{"formula": "(10-1) Co(VO)2(PO4)2 surface", "sg": "P21/c", "case": "terminated by V over 2 O, from the bulk band edges", "xc": "r²SCAN+U", "electron affinity [eV]": 4.23}
{"formula": "cesium copper scandium telluride CsCu2Sc3Te6", "sg": "C2/m", "case": "(20-1) surface plane, terminated by a half-occupied layer of Cs over Te, from the bulk band edges", "xc": "HSE06", "electron affinity [eV]": 2.93}
{"formula": "titanium tin oxide TiSn9O20", "sg": "C2/m", "case": "(11-1) surface plane, terminated by 5 O over 5 Sn, from the bulk band edges", "xc": "HSE06", "electron affinity [eV]": 5.99}
{"formula": "Cu3VTeS3", "sg": "R3m", "case": "(10-11) surface, ending in half a plane of Cu over Te, from the bulk band edges", "xc": "r2SCAN", "electron affinity [eV]": 3.36}
{"formula": "(001) Ti2Si2O7 surface", "sg": "C2/m", "case": "terminated by Si over O, from the bulk band edges", "xc": "HSE06", "electron affinity [eV]": 2.57}
{"formula": "(010) In2Te2S surface", "sg": "Imm2", "case": "terminated by InTe over S, from the bulk band edges", "xc": "r²SCAN+rVV10", "electron affinity [eV]": 4.58}
{"formula": "(100) tetragonal Ru2Ge3 surface", "case": "terminated by Ge over 2 Ru, from the bulk band edges", "xc": "HSE06", "electron affinity [eV]": 3.73}
{"formula": "magnesium tungsten oxide Mg3WO6", "sg": "R-3", "case": "(11-20) surface plane, terminated by a half-occupied layer of Mg over O, from the bulk band edges", "xc": "HSE06", "electron affinity [eV]": 1.63}
{"formula": "hafnium ruthenium antimonide Hf2Ru3Sb2", "sg": "R3m", "case": "(01-15) surface plane, terminated by Sb over Ru and Hf, from the bulk band edges", "xc": "r2SCAN", "electron affinity [eV]": 3.37}
{"formula": "(110) MnGeO4 surface", "sg": "Cmmm", "case": "terminated by O over Ge, from the bulk band edges", "xc": "HSE06", "electron affinity [eV]": 7.11}
{"formula": "(001) La2Te4O11 surface", "sg": "C2/c", "case": "terminated by a half-occupied layer of O over Te, from the bulk band edges", "xc": "r2SCAN", "electron affinity [eV]": 1.89}
{"formula": "(110) Mg4MnTe4Se surface", "sg": "I-4", "case": "terminated by a half-occupied layer of Te over Mn, from the bulk band edges", "xc": "r²SCAN+rVV10", "electron affinity [eV]": 3.35}
{"formula": "(012) K2(OH)Br surface", "sg": "P21/m", "case": "terminated by KHBr over O, from the bulk band edges", "xc": "r2SCAN", "electron affinity [eV]": 1.08}
{"formula": "cadmium zinc oxide Cd5ZnO6", "sg": "C2/m", "case": "(11-1) surface plane, terminated by O over 2 Cd, from the bulk band edges", "xc": "r2SCAN", "electron affinity [eV]": 5.11}
{"formula": "(100) double perovskite Ba2NiMoO6 surface", "case": "terminated by NiMoO4 over O, from the bulk band edges", "xc": "r²SCAN+U", "electron affinity [eV]": 4.18}
{"formula": "BiCuW2O8", "sg": "P-1", "case": "(101) surface, ending in O over O and O, from the bulk band edges", "xc": "r2SCAN", "electron affinity [eV]": 4.19}
{"formula": "(011) Gd2Zn(SO4)2(TeO3)2 surface", "sg": "P-1", "case": "terminated by O over a half-occupied layer of S2O2, O, O and Gd, from the bulk band edges", "xc": "HSE06", "electron affinity [eV]": 4.68}
{"formula": "(001) CoSi3P3 surface", "sg": "P21", "case": "terminated by P over SiP, from the bulk band edges", "xc": "r2SCAN", "electron affinity [eV]": 4.29}
{"formula": "BaGe2P2", "sg": "P42mc", "case": "(101) surface, ending in 2 Ge over Ge and BaP2, from the bulk band edges", "xc": "HSE06", "electron affinity [eV]": 3.36}
{"formula": "(11-1) Cu2Ga2Te3S surface", "sg": "C2", "case": "terminated by Cu over Te, from the bulk band edges", "xc": "r²SCAN+rVV10", "electron affinity [eV]": 4.05}
{"formula": "(010) LaBN2 surface", "sg": "P-1", "case": "terminated by N over N and La2B2N, from the bulk band edges", "xc": "HSE06", "electron affinity [eV]": 1.84}
{"formula": "(10-1) SrCuSbOSe2 surface", "sg": "P21/m", "case": "terminated by Cu over Se, from the bulk band edges", "xc": "HSE06", "electron affinity [eV]": 3.19}
{"formula": "(001) Ag2In2Te3S surface", "sg": "C2", "case": "terminated by Ag over Te, from the bulk band edges", "xc": "HSE06", "electron affinity [eV]": 4.41}
{"formula": "potassium yttrium copper sulfide KY2CuS4", "sg": "Cmcm", "case": "(100) surface plane, terminated by KY2CuS4 over KY2CuS4, from the bulk band edges", "xc": "HSE06", "electron affinity [eV]": 3.09}